{"compound": "orthorhombic ordered Mg0.4Zn0.6O", "space_group": "Imm2", "method": "rev-vdW-DF2", "formation energy from the elements [eV per atom]": -2.1}
{"compound": "monoclinic ordered MoGe0.5Si1.5", "space_group": "Cm", "method": "DFT-PBEsol", "formation energy from the elements [eV per atom]": -0.5}
{"compound": "NaCaSb", "space_group": "F-43m", "method": "PET-OMat-S+D3(BJ) (machine-learned potential)", "formation energy from the elements [eV per atom]": -0.8}
{"compound": "orthorhombic SrRa3O4", "space_group": "Cmmm", "method": "optPBE-vdW", "formation energy from the elements [eV per atom]": -2.6}
{"compound": "monoclinic In2TlSc3Te6", "space_group": "C2/m", "method": "WC", "remark": "doubtful: it includes the strain energy of another functional's geometry", "formation energy from the elements [eV per atom]": -0.8}
{"compound": "tetragonal Ni3Ru3MoTi", "space_group": "P4mm", "method": "DFT (LDA)", "formation energy from the elements [eV per atom]": -0.2}
{"compound": "tetragonal K2CsAsO4", "space_group": "I-42m", "method": "DFT-r2SCAN", "formation energy from the elements [eV per atom]": -1.9}
{"compound": "monoclinic ordered Ba0.5Sr0.5Pb2Te3", "space_group": "C2/m", "method": "WC", "remark": "doubtful: it includes the strain energy of another functional's geometry", "formation energy from the elements [eV per atom]": -0.8}